Calculated properties

Within r2SCAN, cubic Sc2Cu6Al5 [Pm-3] is found to have a heat of formation of -0.4 eV per atom.

Within r2SCAN, hexagonal Ta2PtAl3 [P63/mmc] is found to have a heat of formation of -0.7 eV per atom.

Within r2SCAN, hexagonal Ni6RhIr [P-6m2] is found to have a heat of formation of 0.0 eV per atom.

Within r2SCAN, hexagonal CaLa2Si6 [P6/mmm] is found to have a heat of formation of -0.6 eV per atom.

Within r2SCAN, wendwilsonite (Ca2Mg(AsO4)2·2H2O) is found to have a heat of formation of -2.0 eV per atom.

Within r2SCAN+rVV10, C10H7N5O2 [Cc] is found to have a heat of formation of 0.0 eV per atom.

orthorhombic Sr2InSbS5 [Cmc21] was studied in r2SCAN+rVV10, where its heat of formation equals -1.4 eV per atom.

Within r2SCAN, tetragonal V8Pt [I4/mmm] is found to have a heat of formation of -0.2 eV per atom.

Within r2SCAN, orthorhombic Y2GaSi3 [Imm2] is found to have a heat of formation of -0.6 eV per atom.

Within r2SCAN, tetragonal CuMg2InS4 [I-42m] is found to have a heat of formation of -1.1 eV per atom.

tetragonal Mg4VPt5 [P4/mmm] was studied in r2SCAN, where its heat of formation equals -0.8 eV per atom.

Within r2SCAN+rVV10, tetragonal Ba6Bi4O [P4/mnc] is found to have a heat of formation of -1.4 eV per atom.